At the DFT-PBEsol level, a (101)-oriented surface of VMo2B2 (space group P4/mbm) (8.2 Å slab) shows a DOS within ~0.2 eV of EF of 0.552 states/eV per atom.
According to DFT-PBEsol, a (11-20)-oriented surface of CaSn2 (space group R-3m) (6.6 Å slab) has an E_surf of 0.79 J/m².
According to DFT-HSE06, a (110)-oriented surface of TaPtCuZn (space group F-43m) (8.7 Å slab) has a workfunction of 4.47 eV.
At the DFT-r2SCAN level, InGaP2 (space group Pmc21) shows a cell volume per atom of 22.9 Å³ per atom.
According to DFT (LDA), VFePt2 (space group P4/mmm) (remark: doubtful) has a DOS within ~0.4 eV of EF of 0.874 states/eV per atom, a spin polarization near EF of -60.53 % and a maximum atom-resolved spin moment of 2.055 μ_B.
At the rev-vdW-DF2 level, Sc substituting for Y (next to 12 Cu, 1 Ga and 3 Y) in Y3Cu8Ga (space group Cm) (1 in 9) shows a DOS within ~0.4 eV of EF of 0.562 states/eV per atom.
At the r2SCAN+SOC level, Sn substituting for Pb (site 3 of 4) in Pb4SeTe3 (space group Pm) (1 in 16) shows a substitution energy of 0.34 eV.
According to DFT-HSE06, the (100) surface of PtPd4Bi (space group C2/m) (9.3 Å film) has a calculated electronic band gap of 0.00 eV.